DFT results

formula	symmetry	system	method	remark	result
Pt$_{5}$Zn	P4/mmm, No. 123	(110) surface, 9.7 Å film	r2SCAN meta-GGA	-	mean nearest-neighbour distance 2.680 Å; film thickness (nucleus to nucleus) 8.095 Å; smallest interatomic separation 2.594 Å
Ti$_{5}$Se$_{4}$	I4/m, No. 87	-	r2SCAN+SOC	-	calculated E$_{gap}$ 0.00 eV
Ca$_{4}$Ni$_{4}$OF$_{23}$	P1, No. 1	-	ωB97X	-	calculated max. energy gap near E$_{F}$ 8.264 eV; calculated ε(lowest unoccupied) − ε(highest occupied) 8.264 eV; largest on-site spin moment 0.949 μB
CdZn$_{2}$S$_{2}$Se	P6$_{3}$mc, No. 186	(10$\bar{1}$0) surface, 3.4 Å film	vdW-DF3-opt2	doubtful: it includes the strain energy of another functional's geometry	surface energy σ 0.39 J/m^2
Ag$_{2}$ClBr	Fmm2, No. 42	(100) surface, 11.2 Å film	N12-SX	-	ionization potential (IP) 6.68 eV
chalcopyrite copper aluminum diselenide	I$\bar{4}$2d, No. 122	$\mathrm{Ag_{Al}}$, 1 in 8	r2SCAN meta-GGA	doubtful: the moment doesn't fit the electron count, so bands are partly filled on this k-mesh	net spin magnetisation per cell 0.593 μB; largest on-site spin moment 0.038 μB
alpha-Sr$_{2}$VO$_{4}$	-	-	PBEsol+DMFT	-	maximum long-time d-shell magnetic moment in the paramagnetic phase 0.688 μB; largest instantaneous d-shell magnetic moment 1.578 μB
Ba$_{2}$TiTaO$_{6}$	Fm$\bar{3}$m, No. 225	neutral $\mathrm{Ta_{Ti}}$, 40-atom cell	rev-vdW-DF2	doubtful	DOS near E$_{F}$ (about ±0.4 eV) 0.237 states/eV per atom
Y$_{2}$Zn$_{2}$Al	P4/mbm, No. 127	(100) surface, 10.4 Å film	HSE12	-	DOS near E$_{F}$ (about ±0.2 eV) 0.700 states/eV per atom
Pt$_{9}$AuCu$_{2}$	P4/mmm, No. 123	neutral $\mathrm{V_{Au}}$, 48-atom cell, from the pure elements	DFT (PBEsol)	-	formation enthalpy 0.94 eV
Mg$_{5}$Sb	Cmmm, No. 65	(100) surface, 11.1 Å film	PBEsol+D3(BJ)	-	DOS near E$_{F}$ (about ±0.2 eV) 0.419 states/eV per atom
Zr5AlSb3	P63/mcm	neutral Sb-on-Al antisite, 36-atom cell	r2SCAN-L	-	DOS near E$_{F}$ (about ±0.4 eV) 0.477 states/eV per atom
Pt$_{7}$ZnCu	P312, No. 149	-	SOGGA11	-	DOS near E$_{F}$ (about ±0.4 eV) 0.868 states/eV per atom; mixing energy relative to Pt$_{7}$Cu$_{2}$ and Pt$_{7}$Zn$_{2}$ in the P$\bar{3}$1m structure -13.31 meV atom⁻¹
Y$_{6}$Si$_{2}$CI$_{6}$	C2/m, No. 12	-	HSE06+D3(BJ)	doubtful: it includes the strain energy of another functional's geometry	mixing energy relative to Y$_{2}$CI$_{2}$ and Y$_{2}$SiI$_{2}$ in the R$\bar{3}$m structure 25.35 meV atom⁻¹
fluorite-type PtSn$_{2}$	-	$\mathrm{Ca_{Pt}}$, 1 in 8	r2SCAN+D3(BJ)-ATM	-	DOS near E$_{F}$ (about ±0.4 eV) 0.363 states/eV per atom
Zn3Ta2O8	C2/c	Cr substituting for Ta, 1 in 4	DFT (PBEsol)	-	substitution energy E$_{sub}$ 4.57 eV
NaSrCuF6	P312	-	TASK	-	largest on-site spin moment 1.164 μB
Pt$_{3}$Ag	P$\bar{6}$m2, No. 187	-	HSE12s	-	DOS near E$_{F}$ (about ±0.4 eV) 0.683 states/eV per atom
Rb2VCl3F	Immm	(100) surface, 10.5 Å film	HISS	not the ground state	largest on-site spin moment 2.438 μB
Ba2SrAg	Pnma	(010) surface, 11.1 Å film	HSEsol	-	E$_{vac}$ − E$_{F}$ 2.34 eV
PtTe$_{2}$ (platinum ditelluride)	P$\bar{3}$m1, No. 164	$\mathrm{Nb_{Pt}}$, 16.7% Nb	HSE06 hybrid DFT	-	DOS near E$_{F}$ (about ±0.4 eV) 0.249 states/eV per atom
TaO$_{2}$ (tantalum dioxide)	P2$_{1}$/c, No. 14	(001) surface, 7.6 Å film	HSE06 hybrid DFT	-	E$_{vac}$ − E$_{F}$ 4.40 eV
Cd4STe3	Amm2	Bi substituting for Te (site 2 of 2), 1 in 12	r2SCAN+D3(BJ)+SOC	doubtful: it includes the strain energy of another functional's geometry	substitution energy E$_{sub}$ 2.05 eV
Te2O3F2	P-1	P substituting for O (site 3 of 3), 1 in 12	MACE-MPA-0+D3(BJ) (machine-learned potential)	-	substitution energy E$_{sub}$ 4.81 eV